Simulation summary

## Ti₃Re₂Cd (P4/mmm)
rev-vdW-DF2 results
mass per unit volume: 10.76 g cm⁻³
ΔE vs. competing phases: 3 meV/atom
density of states at the Fermi level: 0.80 per eV per atom